CsRbIBr [Imm2, no. 44]
functional: vdW-DF-cx
hole effective mass (harmonic mean over directions): 1.259 m_e
G_Hill: 5.00 GPa
polycrystalline Young's modulus (Hill): 13.26 GPa
maximum phonon frequency at Γ (simulation cell): 94.02 cm-1
excess enthalpy over a mechanical mixture of P-6m2 CsRbBr2 and P-6m2 CsRbI2: 8.760 meV atom⁻¹
isotropic Poisson ratio (VRH): 0.326

Ge3SeTe2 [Immm, no. 71]
functional: BLYP
remark: doubtful: the gap is so narrow that the bands may be inverted
hole effective mass (harmonic mean over directions): 0.033 m_e

BaInAs [P3m1]
functional: AK13
hole effective mass (harmonic mean over directions): 0.365 m_e

Al5P2As2Sb [I-4m2, no. 119]
functional: PBEsol
remark: doubtful
hole effective mass (harmonic mean over directions): 0.392 m_e

NaCaBi [F-43m, no. 216]
functional: LDA (VWN)
hole effective mass (harmonic mean over directions): 1.636 m_e

Na2SrOsO6 [Fm-3m]
functional: PBEsol
remark: doubtful
hole effective mass (harmonic mean over directions): 2.817 m_e

MgCd2Zn2Te5 [I-4m2]
functional: r2SCAN+SOC
hole effective mass (harmonic mean over directions): 0.244 m_e

RbKNaAs [P6_3mc, no. 186]
functional: MS-PBEl
hole effective mass (harmonic mean over directions): 0.937 m_e